First-principles data

HfC (space group Fm-3m), dissolved Ti, element-rich limits at μi = μi(pure element) or where a vacancy formation energy reaches zero, other compounds neglected; PBEsol on r2SCAN geometries (remark: the same calculation in r2SCAN missed its lab check; this route is in doubt); Q (V_Hf mechanism, equilibrium, Hf-rich, from the most stable site) 13.35 eV; C-rich equilibrium activation enthalpy of diffusion via V_Hf, with its most stable site as the zero of energy 12.13 eV
HfB2 (space group P6/mmm), dissolved W, element-rich limits at μi = μi(pure element) or where a vacancy formation energy reaches zero, other compounds neglected; optB86b-vdW on r2SCAN geometries (remark: the same calculation in r2SCAN missed its lab check; may not be converged with the cell's size; this route is in doubt); Q (V_Hf mechanism, equilibrium, Hf-rich, from the most stable site) 11.09 eV; B-rich equilibrium activation enthalpy of diffusion via V_Hf, with its most stable site as the zero of energy 7.96 eV